DFT results

DFT (r2SCAN) gives a dilute Pd dopant in cobalt [P4_132] a heat of solution of Pd on Co's site of 0.08 eV, a heat of solution of Pd on Co's site at saturation of 0.12 eV and a change of volume by one atom of Pd on Co's site of 5.0 Å³.